Calculated properties

compound  system  theory  remark  Bader charge of the reacting O atom at the transition state [e]  Bader charge of the reacting H atom at the transition state [e]  Bader charge of the reacting Hf atom at the transition state [e]  Bader charge of the reacting C atom at the transition state [e]
a-SiO2 with an OH site density of 4.1 sites/nm²  reaction O-H* + Hf(MeCp)2Me2 → O-Hf(MeCp)2Me* + CH4 (Hf(MeCp)2Me2 = dimethylbis(methylcyclopentadienyl)hafnium) at a full inhibitor layer of (dimethylamino)trimethylsilane (bound by SiMe3(NMe2) + H* → SiC3H9* + C2H7N; 2.8 per nm²), less one molecule per cell,, lateral cell area: 1.45 nm²  r2SCAN+rVV10  one patch of a glass that a learned potential made; the slab has a lower form  -1.50  0.48  2.19  -0.47